First-principles data

A (100)-oriented surface of Rh₂HoB₂C (I4/mmm) (3.7 Å thick) was studied in PBEsol+SOC (remark: not the ground state; doubtful), where its density of states within about 0.2 eV of the Fermi level equals 0.975 states/eV per atom.
A 2D slab of Sn₇CdO₈ (Pmm2) (1 monolayer) was studied in HSE06 (remark: doubtful), where its ionization energy equals 5.91 eV.
Within PBEsol, β′-RuTa is found to have a density of states within about 0.4 eV of the Fermi level of 0.954 states/eV per atom.
A neutral Sr vacancy (12-fold site) in Pd₅Sr₂P₂ (P4/mmm) (36 atoms/cell) was studied in HSE06, where its density of states within about 0.4 eV of the Fermi level equals 0.358 states/eV per atom.
Within HSE06, a neutral Ga-on-Al antisite (site 2 of 6) in Al₆GaScN₈ (Pm) (32 atoms/cell) is found to have a calculated widest gap near the Fermi level of 4.827 eV and a calculated gap between filled and empty levels of 4.827 eV.
Within r²SCAN, Bi substituting for Se (site 4 of 4) in Cd2SeTe (Cm) (1 in 8) is found to have a net spin moment of the cell of 1 μB and a largest spin moment on one atom of 0.302 μB.
A Cd dopant on an Al site in AlHf₃N (Cmcm) (1 in every 6 substituted) was studied in r²SCAN, where its density of states within about 0.4 eV of the Fermi level equals 0.474 states/eV per atom.
Within PBEsol, a (010)-oriented surface of LiNaTe (Pnma) (9.1 Å thick) is found to have a calculated band gap of 2.07 eV.
A neutral Se-on-Te antisite (site 7 of 7) in TiZr₃SeTe₇ (P3m1) (36 atoms/cell) was studied in r²SCAN+D3(BJ)-ATM, where its density of states within about 0.4 eV of the Fermi level equals 0.379 states/eV per atom.
A Te dopant on a Si site in zinc metasilicate (Ibam) (1 in every 8 substituted) was studied in PBEsol, where its substitution energy equals 5.79 eV.
Within N12-SX, a neutral Cr interstitial in AgCrTiS4 (P2/m) (28-atom cell) is found to have a calculated gap between filled and empty levels of 0.000 eV, a net spin moment of the cell of 16 μB and a largest spin moment on one atom of 3.508 μB.
AlScGe (I4/mmm) was studied in OFR2, where its density of states within about 0.2 eV of the Fermi level equals 0.391 states/eV per atom.